Task: estimate the RPBE//rev-vdW-DF2 result for the reaction MoOCl4(g) + 2 NH3(g) → Mo(s) + N2(g) + 4 HCl(g) + H2O(g) (remark: this method missed its lab check, putting depositions too far uphill).
Answer: reaction energy from total electronic energies 2.29 eV, reaction free energy at 200 °C with each gas at 1 bar -0.06 eV, reaction free energy at 300 °C with each gas at 1 bar -0.46 eV and reaction free energy at 400 °C with each gas at 1 bar -0.86 eV

Task: estimate the optB88-vdW//rev-vdW-DF2 result for the reaction Ru(dmbd)(CO)3(g) + 3 O2(g) → Ru(s) + 9 CO(g) + 5 H2(g) (dmbd: 2,3-dimethylbutadiene) (remark: this method missed its lab check, putting depositions too far uphill).
Answer: reaction energy from total electronic energies -1.49 eV, reaction free energy at 200 °C with each gas at 1 bar -9.60 eV, reaction free energy at 300 °C with each gas at 1 bar -11.00 eV and reaction free energy at 400 °C with each gas at 1 bar -12.41 eV